Simulation summary

formula	case	theory	σ_nn(ε = 33.75%) [GPa]	σ_nn(ε = 34.5%) [GPa]	σ_nn(ε = 36%) [GPa]	σ_nn(ε = 39%) [GPa]	σ_nn(ε = 42%) [GPa]
ideal fcc Cu crystal	pulled normal to (410) at 0 K with the lateral lattice held and no shear, in its smallest cell, which allows no slip, tension positive	DFT (PBEsol)	26.0	26.0	25.9	25.6	25.2